compound & symmetry & case & theory & remark & result \\
\hline
tetragonal TiSrO$_{3}$ & - & Cu on the Ti site, spin state with total moment 0 μB for defect charge +1 and 1 μB for defect charge 0 & HSE06 & a lower electronic state was found; depends on the cell's size; may include a distortion of the host itself; such energies were too low in their lab check & vertical optical emission energy, conduction band to defect, charge +1 before capture 1.34 eV; vertical photoionisation energy for hole release from charge state +1 2.02 eV \\
AlN, layered hexagonal, buckling suppressed by constraint, Y dopant on 33.3% of cation sites & - & Al$_{32}$Y$_{16}$N$_{48}$ SQS supercell, one configuration, coherent with wurtzite (0001) at +3% biaxial strain & HSE06 on r2SCAN+rVV10 geometries & this method missed its lab check & calculated band gap (counting any defect levels) 2.5 eV \\
amorphous Hf2Si2O5N2 & - & reaction Hf-O + NH3 → Hf-NH2 + H-O of one molecule with one Hf-O bond, lowest found in a search over such bonds & PBE0-D3(BJ) on r2SCAN+rVV10 geometries & barely checked against measurements; a learned potential made the glass; probably about 0.2 eV too low, to judge by coupled cluster on molecules; the search is unsure in glasses with a metal; includes a lasting rearrangement of the glass & energy of the activated complex relative to the free gas and the bare glass -0.31 eV \\
GaSb (F-43m) with N on 3.12% of the Sb sites (5.5×10²⁰ cm⁻³) & - & periodic array of neutral dopants, at the undoped r2SCAN+rVV10 lattice, no spin-orbit coupling & TASK on r2SCAN geometries & not checked against measurements & calculated average in-gap impurity band energy relative to the VBM 0.85 eV; calculated onset of the in-gap impurity band (VBM set to zero) 0.04 eV; calculated high-energy edge of the impurity band in the forbidden gap, measured from the top of the valence band 1.09 eV; electron occupancy of the impurity band in the bandgap 1 %; weight of the in-gap impurity states on the N site 7 %; contribution of the atoms neighboring N to the in-gap impurity band 22 % \\
surface reaction Ir(acac)(CO)$_{2}$* -> Ir(acac)(CO)* + CO* on the (111) surface of Ir precovered with 3.7 NH per nm² & - & 1.61 nm² cell, acac: acetylacetonate & optB88-vdW//rev-vdW-DF2 & the same calculation in rev-vdW-DF2 missed its lab check on clean surfaces' barriers; the layer has a lower arrangement that the search missed; the search may have missed a lower arrangement of the layer & activation energy from the adsorbed reactant 0.66 eV; E$_{TS}$ relative to the gas-phase reactant -2.01 eV; transition-state energy relative to that on the clean surface, both referenced to the gas phase 0.54 eV \\
Ga substituting for Al near the a-Al$_{2}$O$_{3}$/a-InGa$_{3}$Zn$_{2}$O$_{8}$ interface & - & d = 0.3 Å from interface 2 into a-Al$_{2}$O$_{3}$, local coordination 4 × O & HSE06 & one site in one model & integrated spin density in charge state +1 1 μ_B; shortest bond distance from the Ga atom, to a neighbouring O, charge state +1 1.799 Å; intrinsic atomic orbital charge, Ga atom, q = +1 1.17 e; largest atomic Hirshfeld spin population, on O, charge state +1 0.47 μ_B \\
palladium replacing one host atom in the outermost plane of the ruthenium (10-11) surface & - & - & r2SCAN+rVV10 on rescaled rev-vdW-DF2 geometries & the same calculation in rev-vdW-DF2 missed its lab check on pure metals & substitution energy of Pd for Ru relative to bulk Pd and bulk Ru -0.50 eV; segregation energy E$_{seg}$ with respect to the same type of site at a depth of 4.4 Å (negative if this site is favoured) -1.05 eV \\
interstitial H near the interface of amorphous Al2O3 on SnO(001) & - & 0.0 Å into the SnO from interface 1, bonded to 1 O at charge +1, bonded to 1 Sn at charge -1, Fermi level at the VBM of SnO, against H2 molecules & HSE06+D3(BJ) & one site in one model; not checked against measurements & E^f (q = -1) 1.16 eV \\
Al(CH3)Cl adsorbed on Al-terminated NiAl(100) & - & - & RPBE//rev-vdW-DF2 & the same calculation in rev-vdW-DF2 missed its lab check & ΔE$_{form}$ (ref. Al(s), CH$_{4}$(g), HCl(g), H$_{2}$(g)) -1.48 eV \\
a shorted capacitor of polar (Pca21) ZrO2 (001) between Ti-ended TiN(111) electrodes & - & 8 cation planes thick, rock-salt TiN strained to fit the film, abrupt single-domain model, polarization counted from cubic fluorite, with 1/2 O added for each outermost cation at its top interface, polarized toward the top interface, planes counted from the interface that the polarization points away from & r2SCAN+rVV10 & not checked against measurements & average Bader charge of the cations in cation plane 1 2.21 e; average Bader charge of the cations in cation plane 2 2.67 e; average Bader charge of the cations in cation plane 3 2.68 e; average Bader charge of the cations in cation plane 4 2.68 e; average Bader charge of the cations in cation plane 5 2.68 e; average Bader charge of the cations in cation plane 6 2.65 e \\
IrSi & Pnma & Ta on Ir's site & PBEsol on r2SCAN geometries & not checked against measurements & heat of solution of tantalum (references: bulk Ta and bulk Ir) 0.83 eV \\
reaction AlH3(N(CH3)3)* → AlH2(N(CH3)3)* + H* on Al/Ir-terminated IrAl(110) precovered with 2.9 PF3 per nm² & - & simulation cell of 1.02 nm² in the surface plane & harmonic transition-state theory on r2SCAN+rVV10//rev-vdW-DF2 & the same calculation in rev-vdW-DF2 missed its lab check on clean surfaces' barriers; may be too fast, as any rise to the separated fragments isn't counted & decadic logarithm of the reactive sticking coefficient at 300 °C in the absence of blocking by the layer 0.0 \\
gallium phosphide (GaP) & - & Pt on the Ga site, charge -2, spin 1/2, about Cs symmetry, nucleus: P with 3 Ga at 2.31 to 2.32 Å and 1 Pt at 2.33 Å, 2.33 Å from the atom with the most spin & DD-PBE0 on HSE06 geometries & - & Voronoi spin population of the atom 0.023 electrons \\
amorphous In-Ga-Zn oxide (In:Ga:Zn = 2:1:3) & - & O atom (bonded to 2 In and 2 Zn; 2.68 Å from the defect) at an O vacancy (charge 0; the missing O was bonded to 2 In and 2 Zn; nearest metals In at 1.6 Å, Zn at 1.8 Å, In at 2.3 Å, Zn at 2.5 Å and Zn at 3.4 Å) & r2SCAN & not checked against measurements; a learned potential made the glass; with the core hole its sign may differ & initial-state O 1s core-level binding energy shift relative to the O average in the defect-free film 0.51 eV; O 1s BE shift (initial state only, same atom, defective minus pristine) 0.45 eV \\
wurtzite GaN & P63mc & Cd on Ga's site next to Si on Ga's site, charge +1, spin 1/2, about C1 symmetry, nucleus: Cd with 4 N at 2.13 to 2.27 Å, part of the defect, 2.27 Å from the atom with the most spin & HSE06 & the isotropic part lacks core polarization & principal component of the ¹¹¹Cd A tensor smallest in absolute value 354 MHz; second-largest-magnitude principal value of the ¹¹¹Cd hyperfine tensor 495 MHz; largest-magnitude principal value of the ¹¹¹Cd hyperfine tensor 504 MHz \\
AlP (F-43m) with Ge on 1.56% of the P sites (3.8×10²⁰ cm⁻³) & - & periodic array of neutral dopants, at the undoped r2SCAN lattice, site symmetry 3m & r2SCAN & not checked against measurements; another form is close in energy, and other methods may prefer it & mean nearest-neighbour distance of germanium 2.462 Å; min. NN distance of Ge 2.423 Å; largest first-shell Ge–neighbor separation 2.578 Å; magnitude of the Ge off-centring from the lattice site 0.11 Å; total magnetic moment per dopant 1 μ_B; mean radius R$_{1}$ of the replaced atom's first coordination shell in the dopant-free host 2.372 Å \\
indium gallium zinc oxide (InGaZnO$_{4}$) & P2/m & complex of a Zn antisite on the Ga site and Sn on the In site, ordered cation arrangement, at the In site with 6 O nearest neighbours, mean distance 2.19 Å, net magnetization 1 μB in charge state +1 and 0 μB in charge state 0 & HISS & such values missed their lab check & PL band width W(0 K) for electron capture by the +1 state 0.53 eV \\
3C-SiC & F-43m & Al on Si's site next to P on Si's site, in its lowest form at each charge & HSE06 & not checked against measurements & hydrostatic strain-induced shift in formation energy for charge state q = 0 at ΔV/V = -1.5% 18 meV; hydrostatic strain-induced shift in formation energy for charge state q = 0 at ΔV/V = +1.5% -19 meV; formation energy shift for q = 0 under -2% in-plane biaxial strain on (001), energetically preferred orientation 19 meV; formation energy shift for q = 0 under +2% in-plane biaxial strain on (001), energetically preferred orientation -55 meV; formation energy at -1% strain under [110] uniaxial stress relative to the unstrained crystal, charge state 0, energetically most favourable orientation 5 meV; formation energy at +1% strain under [110] uniaxial stress relative to the unstrained crystal, charge state 0, energetically most favourable orientation -17 meV \\
third transition state in the aqueous cleavage of the Si-N bond of Si(NH$_{2}$)$_{2}$(OH)-NHSiH$_{3}$ (a cluster model of silicon nitride) by acid hydrolysis with H$_{3}$O⁺ & - & 2 further explicit waters, etchant at 1 mol/L, associative path; at this point: Si-O forms & B3LYP-D4/C-PCM & - & Si(central)–N(leaving) bond length 1.745 Å; magnitude of the imaginary frequency ν‡ 70 cm⁻¹; incipient Si–O bond length 2.304 Å; attack angle relative to the bond to the leaving group 179 degrees \\
cleavage of hydrogen from surface-bound CH$_{3}$CH$_{2}$C, with CH$_{3}$CHC and H both staying adsorbed, on Ni$_{2}$Al$_{3}$(10-11) terminated by aluminum & - & - & harmonic transition-state theory on optB88-vdW//rev-vdW-DF2 & the same calculation in rev-vdW-DF2 missed its lab check on barriers & base-10 logarithm of the forward reaction rate constant in s⁻¹ at 200 °C 2.7; base-10 logarithm of the forward reaction rate constant in s⁻¹ at 300 °C 4.5; base-10 logarithm of the forward reaction rate constant in s⁻¹ at 400 °C 5.8; log₁₀(k_−1/s⁻¹), reverse step, per site with θ = 1 for each reacting adsorbate, T = 300 °C 5.8 \\
reaction ZrCp2* → Zr(cyclo[CCHCHCHCH])(Cp)* + H* on Al-terminated D023-ZrAl3(110) & - & - & RPBE//rev-vdW-DF2 & - & activation energy from the adsorbed reactant 0.98 eV \\
wurtzite Zn$_{0.67}$Mg$_{0.33}$O alloyed with Sr at 4.17% of the cation sites & - & σ = 0, Zn$_{30}$Mg$_{16}$Sr$_{2}$O$_{48}$ SQS (one configuration), lowest path found for P reversal of 48 f.u., no constraint on the path & r2SCAN & not checked against measurements & ferroelectric switching barrier 50.8 meV per formula unit \\
BaF$_{2}$ surface with (111) orientation & - & reaction Ba(Me2amd)2* → Ba vacancy + Ba(Me2amd)2(g) (Me2amd = N,N'-dimethylacetamidinate) at a top Ba atom (originally bonded to 7 F), lateral cell area of 1.48 nm² & HSE06-D3(BJ)//r2SCAN+rVV10 & not checked against measurements & etch product desorption energy 4.97 eV \\
a shorted capacitor of wurtzite Zn0.67Mg0.33O (0001) between Cu(111) electrodes & - & 8 cation planes thick, ordered alloy with zigzag chains of the rarer cation, fcc Cu strained to fit the film, abrupt single-domain model & LDA on r2SCAN+rVV10 geometries & the same calculation in r2SCAN+rVV10 missed its lab check; a band edge is near the Fermi level in r2SCAN+rVV10, so carriers may spill into the film; includes any change in the interface's bonding & change in electron Schottky barrier height on polarization reversal (P away from minus toward the electrode) -0.26 eV \\
amorphous Al2O3 with 7.2 OH per nm² & - & surface Al atom (bonded to 5 O, and to N of the adsorbate; 1.9 Å below the adsorbate-free surface's top heavy atom) beside intact adsorbed EtNH2, coverage 0.90 per nm² & r2SCAN ΔSCF on r2SCAN+rVV10 geometries & one small patch, and a learned potential made the glass; the surface is metastable, as it has a lower form; its calibration, in a metal, may not carry over & Al 2p3/2 BE (vs. E$_{vac}$ of the adsorbate-free surface, one-point calibration to experiment) 79.71 eV \\
gaseous TeMe(NEt2) & - & name: (diethylamido)(methyl)tellurium & binary-encounter-Bethe (BEB) theory on Hartree-Fock orbitals with an ωB97M-V threshold & this method missed its lab check & maximum total electron-impact ionization cross section 21.0 Å² \\
(0001) face of beta-Si$_{3}$N$_{4}$ carrying 6.0 NH$_{2}$ and 6.0 NH groups per square nanometer & - & etch step (*N)2(*NH)GeF + HF(g) + H2O(g) → (*N)2GeF2···*NH2 + H2O(g) (HF adding across the Ge-N back bond (to *NH), with H2O as the proton's relay; Ge in place of the reacting Si atom), periodic slab with a lateral area of 1.50 nm² & rev-vdW-DF2//r2SCAN+rVV10 & not checked against measurements; a proton is already shared or passed in the adsorbed state & co-adsorption energy of the two reactant molecules (negative if bound) -1.29 eV \\
aluminum nitride (AlN) & - & complex of Sc on the Al site and Li on the Al site, charge -1, spin 1/2, about Cs symmetry, nucleus: N with 2 Al at 1.85 Å, 1 Sc at 2.05 Å and 1 Li at 2.29 Å, with the most spin & r2SCAN on HSE06 geometries & - & ¹⁴N NQCC 5.18 MHz; Voronoi spin population of the atom 0.645 electrons \\
amorphous GaZnO_x (Ga/Zn = 1/5) & - & O atom (neighbours Ga at 1.84 Å (which has 4 O), Zn at 1.90 Å (4 O), Zn at 1.96 Å (4 O); 3.99 Å from the defect) at an O vacancy holding two H (charge 0; as two H on metals; the missing O was bonded to 4 Zn; nearest metals Zn at 1.6 Å, Zn at 2.1 Å, Zn at 2.1 Å, Zn at 2.7 Å and Zn at 3.5 Å) & HSE06 on r2SCAN geometries & such values missed their lab check; a learned potential made the glass; includes a lasting rearrangement of the glass & oxygen-17 quadrupolar coupling C_Q 4.50 MHz; electric field gradient asymmetry parameter 0.51 \\
Ti2AlC & P63/mmc & He trapped at a vacancy of Ti, He next to 3 Ti, one Al atom moved from its own site to a site of Ti, including the vacancy's formation, He taken from He gas, removed Ti referred to the pure element & PBEsol on rescaled r2SCAN geometries & not checked against measurements & E$_{sol}$ (no ZPE) 5.06 eV; dissolution energy with r2SCAN zero-point correction 5.11 eV \\
gallium arsenide (GaAs) & - & complex of the As vacancy and C on the As site, charge -1, spin 1/2, about C1 symmetry, nucleus: Ga with 3 As at 2.48 to 2.49 Å, with the most spin & DD-PBE0 on HSE06 geometries & this charge is never the stable one & Voronoi spin population of the atom 0.359 electrons \\
Al(CH$_{3}$)$_{2}$Cl on Al/Ru-terminated RuAl(110) & - & - & RPBE//rev-vdW-DF2 & the same calculation in rev-vdW-DF2 missed its lab check; some starts fell apart, so it may be short-lived & adsorption energy, with more negative values meaning stronger binding -0.85 eV; ΔE$_{form}$ (ref. Al(s), CH$_{4}$(g), HCl(g), H$_{2}$(g)) -0.60 eV \\